Within PET-OMAD-S+D3(BJ) (machine-learned potential), BiSb3SeTe5 (Cm, monoclinic) is found to have a Hill shear modulus of 20.98 GPa, a VRH-averaged elastic modulus E of 54.66 GPa and a ν (Hill average) of 0.303.
B1 NaCl(001) surface (11.2 Å thick film) was studied in DFT (PBEsol), where its valence band maximum below the vacuum level equals 6.7 eV. Experimentally, NaCl (Fm-3m) has an ionisation energy of 8.54 eV (photoelectric threshold).
The S_O defect (site 3 of 3) in La3SnO3 (P-1, triclinic) (on 1 of 12 sublattice sites) was studied in HSE06 hybrid DFT (remark: doubtful), where its near-Fermi-level density of states (DOS, window half-width ≈ 0.4 eV) equals 0.161 states/eV per atom.
Within r2SCAN+SOC, the V_Ir^{0} defect in SrIrIn6 (Pmma, orthorhombic) (relative to the pure elements, supercell of 32 atoms) (remark: doubtful: it includes the strain energy of another functional's geometry) is found to have a formation enthalpy of 1.4 eV.
The Ga_Hg defect (next to 3 S and 1 Se) in Hg3S2Se (Cm, monoclinic) (on 1 of 18 sublattice sites) was studied in HSE06 hybrid DFT, where its calculated widest DOS gap near the Fermi level E_F equals 0.209 eV and its calculated electronic gap between occupied and empty levels equals 0.000 eV.
Within DFT (PBEsol), RaCoO6At(11-20) surface (P312, trigonal) (10.4 Å thick film) is found to have a valence band maximum below the vacuum level of 5.4 eV.
Within r2SCAN+SOC, a two-dimensional crystal of AuSb2S2 (P2_1/m, monoclinic) (1-layer) is found to have a calculated electronic band gap of 0.0 eV.
Within optB86b-vdW, K2HfH2F4 (Amm2, orthorhombic) (remark: doubtful: the cell and its end members may not have kept one structure) is found to have an energy of mixing ΔE_mix (reference states: K2HfH6 and K2HfF6, both in space group P-62m) of 5.050 meV per atom.
Se substituting for O in Ra2ScSbO6 (Fm-3m) (4.17% Se) was studied in HSE06 hybrid DFT, where its average nearest-neighbor distance at the 2-coordinate dopant site equals 2.433 Å and its relative change in mean atomic volume equals 5.205 %.
Within PET-MAD-S 1.6 (machine-learned potential), the F_i^{0} defect in Cs2TcF6 (P-3m1, trigonal) (relative to the pure elements, supercell of 27 atoms) is found to have a formation enthalpy of -2.1 eV.
The Sn_Al defect in Ti2AlC MAX phase (5.56% Sn substitution) was studied in HSE06 hybrid DFT, where its near-Fermi-level density of states (DOS, window half-width ≈ 0.4 eV) equals 0.274 states/eV per atom.
Within DFT (PBEsol), Mg4ZnIn5 (P-1, triclinic) is found to have a near-Fermi-level density of states (DOS, window half-width ≈ 0.4 eV) of 0.391 states/eV per atom.
Within r2SCAN+SOC, HfRu2Si2 (I4/mmm, tetragonal) is found to have a near-Fermi-level density of states (DOS, window half-width ≈ 0.2 eV) of 0.304 states/eV per atom.
Within r2SCAN meta-GGA, Au6Zn8Sn (R-3, rhombohedral) is found to have a near-Fermi-level density of states (DOS, window half-width ≈ 0.4 eV) of 0.240 states/eV per atom.
Within r2SCAN meta-GGA, TaSiC2(010) surface (Cm, monoclinic) (4.9 Å thick film) is found to have a near-Fermi-level density of states (DOS, window half-width ≈ 0.2 eV) of 0.185 states/eV per atom.
Within HSE06+D3(BJ), Al substituting for Hf (10-fold site) in Hf3Te2 (I4/mmm) (6.67% Al) is found to have a near-Fermi-level density of states (DOS, window half-width ≈ 0.4 eV) of 0.346 states/eV per atom.